Calculated properties

gaseous NbF2Cl (name: chlorodifluoroniobium) was studied in ωB97M-V without VV10//ωB97X-D3(BJ), where its net dipole moment equals 1.51 D.

gaseous InMe2(NSi2H6) (name: (disilylamido)dimethylindium) was studied in ωB97M-V without VV10//ωB97X-D3(BJ), where its net dipole moment equals 2.78 D.

Within scalar-relativistic r2SCAN, an isolated pair of neutral Cu and I atoms (lowest electronic state found, positive if the I end is positive) is found to have a dipole at 0.7 Å internuclear separation of -1.76 D, a dipole at 0.8 Å internuclear separation of -0.28 D, a dipole at 0.9 Å internuclear separation of 0.97 D, a dipole at 1 Å internuclear separation of 0.79 D, a dipole at 1.1 Å internuclear separation of 0.03 D and a dipole at 1.2 Å internuclear separation of -0.80 D.

gaseous Hf(OH) was studied in PBE0-D3(BJ) (remark: spin-orbit coupling is treated only roughly), where its permanent electric dipole moment equals 1.02 D, its E_HOMO equals -4.40 eV, its calculated frontier orbital energy gap equals 3.01 eV, its zero-point correction equals 30.4 kJ mol⁻¹, its S°(298 K) equals 265 J/(mol K) and its ω of the strongest IR band (harmonic) equals 4003 cm-1.

Within scalar-relativistic r2SCAN, an isolated pair of neutral Li and I atoms (lowest electronic state found, positive if the I end is positive) is found to have a dipole at 0.8 Å internuclear separation of 1.33 D, a dipole at 0.9 Å internuclear separation of 0.75 D, a dipole at 1 Å internuclear separation of -0.21 D, a dipole at 1.1 Å internuclear separation of -1.47 D, a dipole at 1.2 Å internuclear separation of -2.68 D and a dipole at 1.3 Å internuclear separation of -3.50 D.

Within PBE0-D3(BJ), gaseous [InCl2(SMe)]2 is found to have a permanent electric dipole moment of 0.01 D, an E_HOMO of -8.34 eV, a calculated frontier orbital energy gap of 6.06 eV, a zero-point correction of 220.7 kJ mol⁻¹, a S°(298 K) of 588 J/(mol K) and an ω of the strongest IR band (harmonic) of 380 cm-1.

Within ωB97M-V without VV10//ωB97X-D3(BJ), gaseous TiCl(NMe2)2 (name: chlorobis(dimethylamido)titanium) is found to have a net dipole moment of 3.39 D.

gaseous Zn(CH3)2 was studied in ωB97X-D3(BJ), where its net dipole moment equals 0.00 D.

Within ωB97X-D3(BJ), gaseous Nb(SiClF2)Cl4 is found to have a net dipole moment of 1.82 D.

gaseous AlMe2Cl(OH2) was studied in PBE0-D3(BJ), where its permanent electric dipole moment equals 4.08 D, its E_HOMO equals -7.37 eV, its calculated frontier orbital energy gap equals 6.36 eV, its zero-point correction equals 257.4 kJ mol⁻¹, its S°(298 K) equals 402 J/(mol K) and its ω of the strongest IR band (harmonic) equals 514 cm-1.

gaseous Os(C7H8)(C6H8) (C7H8 has SMILES Cc1ccccc1, C6H8 has SMILES C1=CCCC=C1) (from the crystal with space group P-1, 2 formula units per primitive cell, hypothetical packing copied from the Ru analogue) was studied in rev-vdW-DF2, where its permanent electric dipole moment (μ) equals 1.73 D, its harmonic wavenumber of the lowest-frequency vibrational mode equals 30 cm-1 and its mean r(Os–C) equals 2.207 Å.

gaseous Al(vinyl)Cl2 was studied in PBE0-D3(BJ), where its permanent electric dipole moment equals 2.20 D, its E_HOMO equals -8.55 eV, its calculated frontier orbital energy gap equals 6.89 eV, its zero-point correction equals 119.3 kJ mol⁻¹, its S°(298 K) equals 353 J/(mol K) and its ω of the strongest IR band (harmonic) equals 601 cm-1.